Simulation summary

HSE06 gives Mg2ZnCdO4 (P1) (P1 order) (remark: doubtful: it includes the strain energy of another functional's geometry) an energy relative to the C2/m order of 2.153 meV/atom.

SevenNet-l3i5 (machine-learned potential) predicts that Y₄CSn₂ (I4/mmm) has a volume of 26.4 Å³/atom.

MN12-SX gives MgHfF6 (P-31c) a theoretical smallest direct gap of 10.32 eV and a median energy of the optical transitions of 16.36 eV.

PBEsol predicts that VAu₂ (P6/mmm) (on the lattice of NbAu2) (remark: doubtful: a missing or small moment may come from starting with too little spin, or none) has a density of states within about 0.2 eV of the Fermi level of 0.774 states/eV per atom, a mean Fermi velocity of 2.832 10⁵ m/s, a shear modulus (Hill average) of 36.78 GPa, a Young's modulus (Hill average) of 101.6 GPa, an elastic constant C11 of 221.7 GPa and an elastic constant C12 of 167.4 GPa.